Calculated properties

We ran r2SCAN+rVV10 on wurtzite ZnO co-doped with Na (16.7% of cation sites) and In (16.7% of cation sites) (stress-free, Zn32Na8In8O48 SQS supercell, one configuration) (remark: the gap is narrow, which makes responses unsure) and found that its mean Born effective charge of Zn, ⊥ c is 2.08 e, its mean BEC of Zn along c is 2.10 e, its mean Born effective charge of Na, ⊥ c is 0.99 e, its mean BEC of Na along c is 1.04 e, its mean Born effective charge of In, ⊥ c is 2.89 e and its mean BEC of In along c is 3.08 e.

When the reaction AlHI2* → AlHI* + I* on Al/Cu-terminated η2-CuAl(001) (axes b < c < a) is calculated with RPBE//rev-vdW-DF2, the E_a from the adsorbed reactant is 0.27 eV and the TS energy vs. gas-phase reactant is -1.23 eV.

When C2H4 adsorbed on amine-functionalized monoclinic HfO2(001) with bridging NH2 and bridging OH at 3.8 and 3.8 per nm², respectively (adsorbed as the whole molecule, 0.95 per square nanometre) is calculated with rev-vdW-DF2//r2SCAN+rVV10 (remark: not checked against measurements; the surface is metastable, as it has a lower form), the adsorbate binding energy E_b (more negative = stronger binding) is -0.28 eV.

We ran transition-state theory on r2SCAN+rVV10 on the reaction Si-O + H2S → Si-SH + H-O of one molecule with one Si-O bond in a-Si2N2O (at one Si–O–Si bridge of 120° chosen for a low-energy transition state and product, scissile bond 1.63 Å, 3 O and 1 N around the attacked Si, 2 Si around the leaving O) (remark: not checked against measurements; a learned potential made the glass; may be several orders of magnitude too high; the attacked bond doesn't fully break; no tunnelling or back reaction) and found that its log10 of the reaction rate constant k in s⁻¹ at 25 °C, starting from the molecular precursor state beside the bond is 4.0 and its common logarithm of the rate per bond in s⁻¹ at sorption equilibrium with 1 bar of gas at 25 °C is -6.4.

We ran r2SCAN+rVV10 on the reaction Ta-O-H* + AlMe3 → Ta-O-AlMe2* + CH4 (next cycle's ligand exchange; following O-H* + TaCl5 → O-TaCl4* + HCl and then O-TaCl4* + H2O → O-TaCl3(OH)* + HCl and then O-TaCl3(OH)* + H2O → O-TaCl2(OH)2* + HCl and then O-TaCl2(OH)2* + H2O → O-TaCl(OH)3* + HCl and then O-TaCl(OH)3* + H2O → O-Ta(OH)4* + HCl; the grafted Ta is bonded to one O and one OH of the surface) on α-cristobalite SiO2(101) with 4.9 single silanols per nm² (1.63 nm² cell) and found that its computed E_LUMO − E_HOMO of the thin slab before the step (surface states counted) is 5.74 eV, its computed thin-slab band gap with surface states for the activated complex is 4.34 eV and its computed E_LUMO − E_HOMO of the thin slab after the step (surface states counted, any volatile product removed) is 3.96 eV.

When the gas-phase dissociative ionization e⁻ + NiCl2(NHMe2) → NiCl2⁺ + HNMe2 + 2 e⁻ is calculated with CCSD(T)//ωB97X-D3(BJ) (remark: not checked against measurements; a ground state's spin is unsure), the minimum energy thermochemically required for the reaction at 0 K is 13.14 eV.

We ran r2SCAN on r2SCAN+rVV10 geometries on a C atom (in C8H19O3Ti; bonded to 3 H and C; one of 6 alike) of the adsorbed product of the step O-Ti(OtBu)3* + H2O → O-Ti(OH)(OtBu)2* + tBuOH (earlier: Ti(OtBu)4 binds at O-H and loses OtBu as tBuOH) on (001)-oriented anatase TiO2 after surface hydroxylation (4.7 × 10¹⁴ terminal OH groups/cm²) (surface coverage 0.78 nm⁻²) (remark: the real surface's full reconstruction is left out; the product may have lower forms) and found that its C Bader charge (ground state) is -0.05 e, its Bader charge on C in the core-hole state, including the charge of the hole is -1.12 e, its Bader electrons gained by the adsorbate upon core-hole creation (overestimates the charge transfer) is 0.15 and its max–min spread in initial-state C 1s chemical shifts among like atoms is 0.30 eV.

When the Ar(i) defect in wurtzite BeO (at the lowest point of the migration energy curve) is calculated with HSE (remark: a rival form or path lies close; not checked against measurements), the relaxation volume in charge state 0 is 22.6 Å3.

When Be diffusing by the vacancy mechanism in Al2Pt (space group Fm-3m) (substitutional on the Al site, paired with V_Al) is calculated with optB86b-vdW on r2SCAN geometries (remark: the same calculation in r2SCAN missed its lab check), the extrinsic diffusion activation energy (fixed vacancy concentration) is 0.92 eV.

We ran DD-PBE0 on HSE06 geometries on a nearest-neighbor Ga(Mg)–V(Mg) pair in MgO (space group Fm-3m) (charge +2, spin 3/2, about C2v symmetry, nucleus: O with 6 Mg at 2.07 to 2.16 Å, 2.93 Å from the atom with the most spin, mean of 4 alike) and found that its ¹⁷O isotropic hyperfine coupling constant is -0.96 MHz, its ¹⁷O anisotropic hfi parameter (A∥ − a)/2 is -1.62 MHz, its ¹⁷O quadrupolar coupling constant C_Q is -0.69 MHz and its Voronoi spin population of the atom is 0.025 electrons.

We ran ωB97X-D3(BJ) on gaseous Sc(tBu)Cl2⁻ (doublet, anion of: (tert-butyl)dichloroscandium) and found that its Hirshfeld partial charge on scandium is 0.24 e, its net charge on the tert-butyl ligand from Hirshfeld population analysis is -0.43 e, its per-atom Cl Hirshfeld charge is -0.40 e, its Hirshfeld spin population on the Sc atom is 0.91, its Hirshfeld spin population on the tert-butyl ligand is 0.05 and its Hirshfeld spin density on each chlorine atom is 0.02.

We ran HSE06 + one-dimensional multiphonon theory on Pb on Zn's site in zinc-blende ZnS (space group F-43m) (net spin 0 μB at charge +2 and 1 μB at charge +1) (remark: other routes probably dominate; such values missed their lab check badly, and real capture can be far faster) and found that its hole trapping cross-section at 300 K, direct multiphonon mechanism, trap charge +1 before capture is 1.7e-21 cm², its hole trapping cross-section at 150 K, direct multiphonon mechanism, trap charge +1 before capture is 3.3e-22 cm², its hole trapping cross-section at 450 K, direct multiphonon mechanism, trap charge +1 before capture is 3.2e-21 cm², its C_p (300 K, direct multiphonon capture, defect charge q = +1 before capture) is 1.9e-14 cm³/s and its activation energy of the hole capture cross section near 300 K for charge state +1 is 0.05 eV.

When the reaction CH4* → CH3* + H* on Si-terminated C54-TiSi2(111) precovered with 10.3 CH3 per nm² (slab cell with a surface area of 1.36 nm²) is calculated with optB88-vdW//rev-vdW-DF2 (remark: the same calculation in rev-vdW-DF2 missed its lab check on clean surfaces' barriers; the layer has a lower arrangement that the search missed; the barrier may be too high, as the path starts above the reactants' lowest state; the surface itself rearranges; counts from the reactant's rearranged layer; the top may be too high, as its layer is in a higher form than the reactant's; may include a further rebuilding of the surface), the TS energy vs. gas-phase reactant is 2.89 eV and the ΔE_TS relative to the clean surface (gas-phase reference for both) is 1.60 eV.

When the reaction chd* → cyclo[CH2CHCHCHCHCH]* + H* on Rh(111) precovered with 1.9 (MeCp) per nm² (1.57 nm² cell, chd: 1,3-cyclohexadiene) is calculated with rev-vdW-DF2 (remark: this method missed its lab check on clean surfaces' barriers; the saddle is mainly another motion than the bond's breaking), the E_a from the adsorbed reactant is 0.37 eV.

When the band of the antisymmetric deformation of CH3 bonded to three Ru (2 modes per cell) at the reacting site after the step OMe* → O* + CH3* (earlier: OMe is adsorbed alone) on adsorbate-free Ru(0001) (1.0 nm² per periodic cell) is calculated with r2SCAN+rVV10 (remark: not checked against measurements; the product may have lower forms), the absolute IR intensity A per cell (E-field perpendicular to the surface) is 0.0 km/mol.

We ran rev-vdW-DF2 with HSE06 band edges on the Co(Sb) defect in rhombohedral Sb2Te3 (space group R-3m) (μ_i = μ_i(pure element) for every species) (remark: an unsure finite-size correction; not checked against measurements) and found that its defect formation enthalpy with the Fermi energy at midgap is 0.86 eV and its thermodynamically stable charge state at E_F = E_VBM + E_g/2 is 0.00 e.

When Ga-site Ni impurity at the Lomer edge dislocation with P core in GaP (space group F-43m) (Burgers vector 1/2⟨110⟩, line along ⟨110⟩, glide plane (001), core structure: 5/7 ring, one defect per 15.4 Å of line) is calculated with HSE06 on r2SCAN geometries (remark: not checked against measurements; includes the potential of a charged line, which depends on the cell; the crystal between the cell's cores is strongly sheared), the (-1/-2) transition level above the bulk valence band maximum for the defect at the dislocation core is 1.14 eV.

When the band of the Mo-Cl stretch of Cl bonded to Mo (mixed with the skeletal bend at Mo bonded to Cl and three O; one mode per cell) at the reacting site after the step O-H* + MoO2Cl2 → O-MoO2Cl* + HCl on hydroxylated bixbyite Y2O3(111) surface with 3.1 bridging OH/nm² (1.9 nm² per periodic cell) is calculated with rev-vdW-DF2 (remark: such values missed their lab check in r2SCAN+rVV10; the product may have lower forms), the harmonic vibrational frequency is 438 cm^-1.

We ran PBEsol ΔSCF on r2SCAN+rVV10 geometries on a surface Ta atom (bonded to 3 N, and to N of the adsorbate; 0.1 Å above the adsorbate-free surface's top heavy atom) beside reacted SiMe2(NMe2)2 (split into C4H12NSi (on Ta) and C2H6N (on Ta)) on bare θ-TaN(0001), ending in Ta (surface coverage 1.12 nm⁻²) (remark: its lab check passed, but had no case like this; the surface is metastable, as it has a lower form; its calibration, in a metal, may not carry over; other products may be lower) and found that its BE(Ta 4f7/2) relative to the Fermi edge with single-line experimental calibration is 22.67 eV.

We ran RPBE//rev-vdW-DF2 on the reaction Mo((CH3)3CN)(N(CH3)2)* → Mo((CH3)3CN)* + N(CH3)2* on Mo/Si-terminated tetragonal MoSi2(110) and found that its E_a from the adsorbed reactant is 1.55 eV.

We ran PBEsol on HSE06 geometries on a nearest-neighbor Zn(Sn)–V(O) pair in cassiterite (SnO2) (charge +1, spin 1/2, about Cs symmetry, nucleus: O with 2 Sn at 2.15 to 2.17 Å and 1 Zn at 2.30 Å, with the most spin) and found that its ¹⁷O isotropic hyperfine coupling constant is -20.2 MHz, its ¹⁷O anisotropic hfi parameter (A∥ − a)/2 is -78.3 MHz, its ¹⁷O quadrupolar coupling constant C_Q is -5.10 MHz and its Voronoi spin population of the atom is 0.551 electrons.

We ran RPBE//r2SCAN+rVV10 on the etch step (*N)2(*NH)Si(OCH3) + HCl(g) → (*N)2(*NH)SiCl + CH3OH(g) (HCl replacing OCH3) on β-Si3N4(0001) with surface group densities of 6.0 nm⁻² for NH2 and 6.0 nm⁻² for NH (A_cell = 1.50 nm²) (remark: r2SCAN+rVV10 missed its lab check on barriers; a higher saddle may lie on the way; a proton is already shared or passed in the adsorbed state; the saddle may be that of another motion) and found that its activation energy E_a with respect to the adsorbed reactant state is 1.94 eV.

When the ligand transfer F* + GaCl3 → Cl* + GaFCl2, which hands Cl to a top In atom (originally bonded to 3 O and 3 F) on fluorinated In2O3(111) surface of the bixbyite phase at a F coverage of 3.4 nm⁻² (1.78 nm² slab cell) is calculated with RPBE//r2SCAN+rVV10 (remark: r2SCAN+rVV10 missed its lab check on barriers; a higher saddle may lie on the way), the energy of the TS referenced to the separated reactants is 0.82 eV and the barrier for the reverse step, starting from the adsorbed products is 1.55 eV.

When the reaction ZrBr3* + F* + HBr(g) → ZrBr4* + HF(g) at a top Zr atom (originally bonded to 6 F) on β-ZrF4(-111) (1.80 nm² cell) is calculated with RPBE//r2SCAN+rVV10 (remark: not checked against measurements; a state may be metastable), the reaction energy of ligand uptake is 1.41 eV.

We ran r2SCAN+rVV10 on the reaction Co(C5H5)(CO)* → Co(C5H5)* + CO* (further dissociation; following CoCp(CO)2 → Co(C5H5)(CO)* + CO*; the grafted Co is bonded to three Al of the surface) on bare Al(111) (1.10 nm² cell) and found that its d(Co–C) at the TS (bond cleaved) is 2.56 angstrom and its lower bound on the imaginary mode frequency at the first-order saddle point is 144 cm^-1.

When a nearest-neighbor Hf(Al)–V(Al) pair in α-Al2O3 (space group R-3c) (charge -2, atom: O with 2 Al at 1.75 to 1.85 Å and 1 Hf at 1.89 Å, 1.9 Å from the defect) is calculated with r²SCAN, the net Bader charge on O in the ground state is -1.45 e and the O Bader charge variation ΔQ with respect to the perfect lattice is 0.22 e.

We ran r²SCAN on an O atom (bonded to 2 Ga and 1 Zn; 3.22 Å from the defect) at interstitial H (charge +1; as a hydroxyl; nearest metals Ga at 2.3 Å, Ga at 2.8 Å, Ga at 2.9 Å, Zn at 2.9 Å and Ga at 3.1 Å) in non-crystalline Ga-Zn oxide of metal composition Ga:Zn = 5:1 (remark: not checked against measurements; a learned potential made the glass; without the cell's charged background, about 0.2 eV higher per unit of positive charge; with the core hole its sign may differ) and found that its O 1s BE shift (initial state only) vs. mean O BE of the defect-free film is -0.34 eV and its initial-state chemical shift of the O 1s XPS binding energy from the same atom's defect-free value is -0.33 eV.

We ran r²SCAN on a nearest-neighbor B(Ge)–Sb(Ge) pair in diamond-cubic Ge (space group Fd-3m) (trigonal C_3v center with net charge 0, cell parameters taken from experiment) and found that its average B–Ge bond length (3 bonds of the defect B, 64-site supercell, single k-point) is 2.141 angstrom and its net spin magnetic moment is 0 Bohr magnetons.

When a nearest-neighbor Ga(As)–Ga(As) pair in zinc-blende GaAs (charge -1, spin 1/2, about C1 symmetry, nucleus: Ga with 3 As at 2.45 Å and 1 Ga at 2.55 Å, 2.55 Å from the atom with the most spin) is calculated with DD-PBE0 on HSE06 geometries (remark: sensitive to the k-mesh), the Voronoi spin population of the atom is 0.152 electrons.

When an O atom (bonded to 4 Zn; 3.72 Å from the defect) at interstitial H (charge +1; as a hydroxyl; nearest metals Zn at 2.4 Å, Ga at 2.5 Å, Zn at 2.6 Å, Zn at 2.6 Å and Zn at 2.8 Å) in non-crystalline Ga-Zn oxide of metal composition Ga:Zn = 1:5 is calculated with r²SCAN (remark: not checked against measurements; a learned potential made the glass; includes a lasting rearrangement of the glass; without the cell's charged background, about 0.2 eV higher per unit of positive charge; with the core hole its sign may differ), the O 1s BE shift (initial state only) vs. mean O BE of the defect-free film is 0.00 eV and the initial-state chemical shift of the O 1s XPS binding energy from the same atom's defect-free value is -0.11 eV.

When an N atom (in a molecule with no bond to the surface; bonded to 2 H and C; accepting an H bond from O, donating an H bond to O) of intact adsorbed BuNH2 on OH/H-terminated Si(100)-(2×1) (one of each per dimer, all OH on the same side of the dimer row) (surface coverage 0.85 nm⁻²) is calculated with PBEsol ΔSCF on r2SCAN+rVV10 geometries (remark: the surface is metastable, as it has a lower form), the E_B(N 1s) (adsorbate-free surface E_vac = 0, calibrated to one experimental line) is 403.63 eV.

We ran DD-PBE0 on HSE06 geometries on a nearest-neighbor Al(B)–Al(B) pair in hexagonal BN (at the measured lattice, charge +1, spin 1/2, about C2 symmetry, nucleus: B with 3 N at 1.42 to 1.47 Å, 2.88 Å from the atom with the most spin, mean of 2 alike) and found that its isotropic ¹¹B hyperfine coupling constant is -4.13 MHz, its axial part b of the boron-11 hyperfine tensor (where A∥ = a + 2b) is 0.66 MHz, its ¹¹B nuclear quadrupole coupling eQV_zz/h is 3.79 MHz and its Voronoi spin population of the atom is 0.001 electrons.